Calculated properties

HfPtZn2 (No. 216) by LDA → density of states within about 0.2 eV of the Fermi level 0.386 states/eV per atom, mean Fermi velocity 4.217 10⁵ m/s, shear modulus (Hill average) 23.20 GPa, Young's modulus (Hill average) 66.61 GPa, elastic constant C11 176.2 GPa, elastic constant C12 169.3 GPa
CaLuTeSe (No. 160) by r²SCAN → density of states within about 0.2 eV of the Fermi level 0.374 states/eV per atom, mean Fermi velocity 6.018 10⁵ m/s, Drude plasma energy (mean over directions) 3.977 eV, Drude plasma energy (in the basal plane) 4.305 eV, Drude plasma energy (along c) 3.222 eV, resistivity times mean free path, ρλ (mean over directions) 20.43 10⁻¹⁶ Ω m²
Sr2TiRuO6 (No. 87) by TM → density of states within about 0.2 eV of the Fermi level 0.224 states/eV per atom, spin polarisation near the Fermi level -96.41 %, largest spin moment on one atom 1.371 μB
Pd3TeSe5 (No. 156) by BEEF-vdW → density of states within about 0.2 eV of the Fermi level 0.476 states/eV per atom
Cu3Sn (P63/mmc), -1.5% biaxial strain in the (11-20) plane by LDA → density of states within about 0.2 eV of the Fermi level 0.272 states/eV per atom, mean in-plane stress, positive in tension -2.560 GPa
MnRuAl (No. 129), lattice parameters set to MnFeAl values by optB88-vdW+SOC → density of states within about 0.2 eV of the Fermi level 0.974 states/eV per atom
In3Al2NAs4 (R3m) by HSE06 → density of states within about 0.2 eV of the Fermi level 0.047 states/eV per atom
PtAu (P63/mmc) by MS2 → density of states within about 0.2 eV of the Fermi level 0.583 states/eV per atom, mean Fermi velocity 6.359 10⁵ m/s, energy relative to the CuPt type structure 18.28 meV/atom
Cu2AgZn (No. 99) by HISS → density of states within about 0.2 eV of the Fermi level 0.225 states/eV per atom, mean Fermi velocity 13.49 10⁵ m/s
Ni2PdSi2 (No. 127) by HSE06 → density of states within about 0.2 eV of the Fermi level 0.106 states/eV per atom
TaMo5 (No. 65), 5 GPa by r2SCAN+D3(BJ)-ATM → density of states within about 0.2 eV of the Fermi level 0.464 states/eV per atom
TiPd2 (I4/mmm), +3% uniaxial strain along [100] by PBEsol → density of states within about 0.2 eV of the Fermi level 0.577 states/eV per atom, mean Fermi velocity 3.610 10⁵ m/s, uniaxial stress, positive in tension -2.245 GPa
NaO3 (No. 4), 5 GPa by AM05 (remark: doubtful: the cell's symmetry or starting geometry may have kept it from a lower structure) → density of states within about 0.2 eV of the Fermi level 1.001 states/eV per atom
InN (No. 187) by HSE06 → density of states within about 0.2 eV of the Fermi level 0.061 states/eV per atom
Ag4Zn2InGa (No. 65) by r²SCAN → density of states within about 0.2 eV of the Fermi level 0.276 states/eV per atom
Sn3CSi (No. 160) by r2SCAN+SOC → density of states within about 0.2 eV of the Fermi level 0.200 states/eV per atom
Ta2Se3 (No. 11), (100) biaxial strain, ε = +2.4% by PBEsol → density of states within about 0.2 eV of the Fermi level 0.443 states/eV per atom, energy relative to the unstrained cell 12.23 meV/atom, mean in-plane stress, positive in tension 3.922 GPa
Ni2Te (No. 63), (010) biaxial strain, ε = +0.5% by rMS-RPBEl → density of states within about 0.2 eV of the Fermi level 1.078 states/eV per atom
Mo3Ni2 (No. 12), lattice parameters set to Fe3Ni2 values by r²SCAN → density of states within about 0.2 eV of the Fermi level 0.410 states/eV per atom
LaRh2AsP (No. 107) by rev-vdW-DF2 → density of states within about 0.2 eV of the Fermi level 0.742 states/eV per atom
Ag4CuAl5 (No. 123), lattice parameters set to Ru4CuAl5 values by HSE06 → density of states within about 0.2 eV of the Fermi level 0.235 states/eV per atom
HfW5Ga2 (No. 115) by PBEsol (remark: doubtful) → density of states within about 0.2 eV of the Fermi level 0.428 states/eV per atom
Nb2GaC MAX phase by vdW-DF2 → density of states within about 0.2 eV of the Fermi level 0.505 states/eV per atom, energy relative to the R3m structure -5.55 meV/atom
InScCu4 (F-43m) by SCAN → density of states within about 0.2 eV of the Fermi level 0.093 states/eV per atom
Mg2Pd2Al (No. 71), +0.5% strain applied along the [001] axis by HSE06 → density of states within about 0.2 eV of the Fermi level 0.333 states/eV per atom, energy relative to the unstrained cell -0.012 meV/atom, uniaxial stress, positive in tension 0.285 GPa
TaPd2 (No. 71) by HISS → density of states within about 0.2 eV of the Fermi level 0.452 states/eV per atom, mean Fermi velocity 6.406 10⁵ m/s
GeSnS3Te (P3m1), -0.5% biaxial strain in the (0001) plane by TM → density of states within about 0.2 eV of the Fermi level 0.293 states/eV per atom
SrAg2PbS4 (I-42m) by WC → density of states within about 0.2 eV of the Fermi level 0.568 states/eV per atom
TaMoW6 (No. 65) by PBEsol → density of states within about 0.2 eV of the Fermi level 0.426 states/eV per atom, shear modulus (Hill average) 147.8 GPa, Young's modulus (Hill average) 381.7 GPa, Poisson's ratio (Hill average) 0.291, longitudinal speed of sound in a polycrystal 5.268 km/s, transverse speed of sound in a polycrystal 2.858 km/s
FeB-type LaSi (No. 62) by PBEsol+SOC → density of states within about 0.2 eV of the Fermi level 0.897 states/eV per atom
YNi3Cu2 (No. 191), (0001) biaxial strain, ε = +0.75% by r²SCAN → density of states within about 0.2 eV of the Fermi level 0.662 states/eV per atom, energy relative to the unstrained cell 1.297 meV/atom, mean in-plane stress, positive in tension 1.985 GPa
RuSi (No. 63), lattice parameters set to PtSi values by LAK → density of states within about 0.2 eV of the Fermi level 0.763 states/eV per atom, mean Fermi velocity 4.387 10⁵ m/s